4H-silicon carbide (P6_3mc), complex formed by As on the Si site and Be on the Si site (As_Si–Be_Si), 4H polytype, charge 0, spin 1/2, on the hexagonal site of Si and the quasi-cubic site of Si, about C1 symmetry; PBEsol on HSE06 geometries; net spin on all the As atoms 0.00 electrons; net spin on all the Be atoms 0.05 electrons; net spin on all the C atoms 0.87 electrons; net spin on all the Si atoms 0.07 electrons
cubic platinum (Fm-3m), interstitial I atom (I_i), another low site, I next to 6 Pt, 1.97 Å from the nearest ideal Pt site; DFT (r2SCAN) (remark: run without spin, though r2SCAN would give the crystal moments; rough, from a coarse k-mesh); relaxation volume 38.2 Å³
intact N2 molecule in the interstitial space of amorphous In–Ga–Zn oxide (In/Ga/Zn = 1/2/1), mean over sites beside voids; DFT (r2SCAN) (remark: a learned potential made the glass; not checked against measurements; a lower hop is often missed; one hop doesn't show how mobile it is); lowest single-hop barrier (charge 0, N2 moves to another place) 2.06 eV
amorphous SiOCN network in which 11% of the atoms are hydrogen (simulation cell Si40O40N18C10H14), reaction Si-C + HBr → Si-Br + H-C of one molecule with one Si-C bond, at one 1.98 Å bond picked for a low transition state and for a low product, with the attacked Si bonded to 2 O, 1 N and 1 C, and the leaving C to 2 H and 2 Si at angles of 97°, 109° and 140° to the bond; rev-vdW-DF2 on r2SCAN+rVV10 geometries (remark: barely checked against measurements; the glass is a bond-switching model; probably about 0.2 eV too low, to judge by coupled cluster on molecules); transition-state energy (relative to the free gas and the empty glass) 0.65 eV; activation barrier (from the molecule's lowest state beside the bond) 1.25 eV